Simulation summary

Task: estimate the G₀W₀@r2SCAN, with the vacuum from r2SCAN result for the (100) Ra2LaSbO6 surface (Fm-3m).
Answer: E_vac − E_VBM (G0W0, lowest-energy surface) 5.90 eV and electron affinity χ at the G_0W_0 level -0.09 eV

Q: What does r2SCAN+rVV10 give for La2Al2Si2As (R-3m)?
A: The computed E_gap is 0.00 eV.

Q: What does r2SCAN+U, scaled to measurement give for ordered MgTe0.875S0.125 (P-43m) (ion: Mn2+)?
A: The Mn²⁺ emission energy (r2SCAN+U) is 2.54 eV.

Task: estimate the r²SCAN result for Sr2CoTaO6 (P63/mmc).
Answer: formation energy from the elements -2.84 eV atom⁻¹

Q: What does r²SCAN give for the (110) surface of trisilver arsenate (Ag3AsO4) (I-42m)?
A: The surface energy is 0.44 J/m^2.

Task: estimate the r2SCAN+rVV10 result for SbSe2 (C2/m).
Answer: elongation of the equilibrium morphology 1.12, equilibrium morphology flatness 1.15, proportion of the equilibrium particle surface occupied by the dominant facet type 50 %, mean specific surface energy of the Wulff polyhedron 0.30 J/m^2, E_form (5 nm NP) -0.158 eV atom⁻¹ and sphericity of the Wulff shape 0.88

Task: estimate the r²SCAN result for zinc tin nitride (ZnSnN2) (P-4m2).
Answer: shear modulus 71 GPa and Young's modulus 185 GPa

Task: estimate the r²SCAN result for Ru3Al2Si2 (I4/mmm).
Answer: formation energy from the elements -0.75 eV atom⁻¹

Task: estimate the r²SCAN result for HoCo2In (Pmma).
Answer: formation energy from the elements -0.31 eV atom⁻¹

Task: estimate the r²SCAN result for the (0001) surface of Ti3Au2C2 (R-3m) (remark: on the second side of (0001), next to Au).
Answer: E_a(H2O* dissociation, r2SCAN) 1.69 eV, r2SCAN H2O(g) dissociative chemisorption barrier 1.44 eV and r2SCAN saddle-point energy for H2O dissociation 1.44 eV

Task: estimate the r²SCAN result for TaRu4Al3 intermetallic (Im-3m).
Answer: incompressibility 240 GPa

Q: What does r²SCAN give for Fe4SiSb2 (I4/mcm)?
A: The formation energy from the elements is 0.09 eV atom⁻¹.